{"formula": "orthorhombic Tb₄GeTe₃", "sg": "Cmmm", "xc": "r²SCAN+rVV10", "remark": "4f moments left out", "net magnetic moment μ [μB per atom]": 0.00}
{"formula": "tetragonal PrScSi", "sg": "I4/mmm", "xc": "r2SCAN meta-GGA", "E_form [eV/atom]": -0.70}